crystal, space group, functional, remark, formation energy [eV/atom]
Ba2In3Sn, Cm, PET-OMAD-S (machine-learned potential), doubtful: it relaxed to a cell whose proportions differ from the given one's by over 8%, -0.54
HfNbC, Fmmm, PET-OMat-S (machine-learned potential), -, -0.17
MgIn8, I4/mmm, r²SCAN, -, -0.02
InAlO2, P63/mmc, MS0, -, -2.33
MoPt3Cu2, P4/mmm, r²SCAN, -, -0.26
B3PAsSb, Imm2, MS0, -, -0.01
Cu3InSb2, I4/mmm, TM, -, 0.16
SrS4 (strontium tetrasulfide), P2/m, GGA-PBEsol, -, -0.72